{"formula": "Ag2RhBr6", "sg": "P-31m, no. 162", "case": "O_{i}^{0}, 27-atom simulation cell", "xc": "HSE06+D3(BJ)", "electronic DOS in a window of about ±0.4 eV centered on the Fermi energy [states/eV per atom]": 0.601}
{"formula": "Sc2InN", "sg": "R-3m, no. 166", "case": "In_{i}^{0}, 28-atom simulation cell", "xc": "DFT (PBEsol)", "electronic DOS in a window of about ±0.4 eV centered on the Fermi energy [states/eV per atom]": 0.435}
{"formula": "TiSnSSe3", "sg": "Cm", "xc": "r2SCAN+D3(BJ)", "remark": "doubtful", "electronic DOS in a window of about ±0.4 eV centered on the Fermi energy [states/eV per atom]": 0.254}
{"formula": "Au4Cu", "sg": "I4/mmm, no. 139", "xc": "HSE12", "remark": "doubtful", "electronic DOS in a window of about ±0.4 eV centered on the Fermi energy [states/eV per atom]": 0.201}